DFT-PBEsol gives the (010) surface of Ag2Au6Ge (space group Cmmm) (21.1 Å thick) a surface energy σ of 1.07 J/m^2.
DFT-r2SCAN predicts that the (100) surface of ScGeTe (space group P4/nmm) (9.6 Å film) has a surface energy σ of 0.97 J/m^2.
GAM gives the (100) surface of TiZr2Si2 (space group P4/mbm) (6.8 Å thick) (remark: doubtful: it includes the strain energy of another functional's geometry) a surface energy σ of 2.79 J/m^2.
DFT-PBEsol predicts that the (010) surface of Sc6Ge2PTe3 (space group C2/m) (5.9 Å thick) has a surface energy σ of 1.34 J/m^2.
vdW-DF-cx predicts that the (110) surface of CrW3 (space group Fm-3m) (8.7 Å thick) (remark: doubtful: it includes the strain energy of another functional's geometry) has a surface energy σ of 3.79 J/m^2.
PET-MAD-S 1.6 (machine-learned potential) gives the (001) surface of CdFrI3 (space group C2/m) (12.2 Å thick) a surface energy σ of 0.07 J/m^2.
MACE-MPA-0 (machine-learned potential) gives the (001) surface of BiCa2Na3O6 (space group Fddd) (10.0 Å thick) a surface energy σ of 0.87 J/m^2.
HISS predicts that the (001) surface of RbAu2AsS4 (space group I222) (8.6 Å film) (remark: doubtful: it includes the strain energy of another functional's geometry) has a surface energy σ of 0.10 J/m^2.
r2SCAN+rVV10 predicts that the (001) surface of dicobalt germanide (space group P4/nmm) (17.5 Å thick) has a surface energy σ of 1.42 J/m^2.
DFT-HSE06 predicts that the (010) surface of Sn4NiPd (space group P21/c) (10.4 Å thick) (remark: doubtful: it includes the strain energy of another functional's geometry) has a surface energy σ of 0.68 J/m^2.
DFT-PBEsol predicts that the (001) surface of Mo2Ta2C3 (space group C2/m) (15.6 Å thick) has a surface energy σ of 2.56 J/m^2.
DFT-PBEsol gives the (010) surface of ordered Cd0.2Zn0.8Te (space group Cm) (6.5 Å thick) a surface energy σ of 0.33 J/m^2.
MS-PBEl gives the (110) surface of AlAgYLa (space group F-43m) (10.4 Å thick) (remark: doubtful: it includes the strain energy of another functional's geometry) a surface energy σ of 0.88 J/m^2.
DFT-PBEsol gives the (001) surface of gallium(III) antimonide (space group P42/mnm) (8.7 Å thick) a surface energy σ of 0.46 J/m^2.
HISS gives the (100) surface of Zn2WTi5 (space group I4/mmm) (9.0 Å thick) (remark: doubtful: it includes the strain energy of another functional's geometry) a surface energy σ of 2.31 J/m^2.
DFT (LDA) predicts that the (100) surface of strontium iron molybdate (space group I4/m) (11.0 Å thick) (remark: doubtful: it includes the strain energy of another functional's geometry) has a surface energy σ of 1.44 J/m^2.
optB88-vdW predicts that the (100) surface of Ir2HfSc (space group I4/mmm) (6.6 Å thick) (remark: doubtful: it includes the strain energy of another functional's geometry) has a surface energy σ of 2.04 J/m^2.
DFT-HSE06 gives the (100) surface of Zn2MgSe2Te (space group Imm2) (4.1 Å thick) a surface energy σ of 0.25 J/m^2.
DFT-HSE06 predicts that the (100) surface of Mo3Ta4 (space group C2/m) (10.1 Å thick) (remark: doubtful: it includes the strain energy of another functional's geometry) has a surface energy σ of 3.08 J/m^2.
HSE03 predicts that the (001) surface of orthorhombic calcium zirconium trioxide (space group Pnma) (8.3 Å thick) (remark: doubtful: it includes the strain energy of another functional's geometry) has a surface energy σ of 1.24 J/m^2.
DFT-PBEsol predicts that the (110) surface of SrWO4 (space group Cmc21) (11.2 Å film) has a surface energy σ of 0.60 J/m^2.
SevenNet-0 (machine-learned potential) gives the (001) surface of Pd2GdSi (space group Pnma) (8.3 Å thick) a surface energy σ of 1.16 J/m^2.
DFT-r2SCAN predicts that the (100) surface of AuLiS2 (space group C2/m) (16.8 Å thick) has a surface energy σ of 0.23 J/m^2.
MEAM (force field) gives the (110) surface of Co5Fe (space group P4/mmm) (3.5 Å thick) a surface energy σ of 2.04 J/m^2.
DFT-PBEsol predicts that the (101) surface of platinum monosilicide (space group I4/mcm) (8.0 Å thick) has a surface energy σ of 1.59 J/m^2.
DFT-HSE06 gives the (100) surface of Al2NiRhLa (space group P4/nmm) (4.3 Å thick) (remark: doubtful: it includes the strain energy of another functional's geometry) a surface energy σ of 1.23 J/m^2.
PET-OMat-S (machine-learned potential) predicts that the (110) surface of NbAu (space group P4/mmm) (8.0 Å film) has a surface energy σ of 1.71 J/m^2.
DFT-r2SCAN gives the (11-20) surface of AlZnAsS (space group R3m) (5.9 Å thick) a surface energy σ of 0.71 J/m^2.
MS1 gives the (100) surface of SnCd2SiP4 (space group I-4) (14.4 Å thick) (remark: doubtful: it includes the strain energy of another functional's geometry) a surface energy σ of 0.83 J/m^2.
r2SCAN+SOC gives the (100) surface of HgRb2GeSe4 (space group I-4) (3.9 Å thick) (remark: doubtful: it includes the strain energy of another functional's geometry) a surface energy σ of 0.23 J/m^2.
BEEF-vdW predicts that the (010) surface of La6NSe3S2 (space group C2/m) (18.4 Å thick) (remark: doubtful: it includes the strain energy of another functional's geometry) has a surface energy σ of 0.90 J/m^2.
PET-OMat-S (machine-learned potential) predicts that the (001) surface of PtY2 (space group Pnma) (13.1 Å thick) has a surface energy σ of 0.79 J/m^2.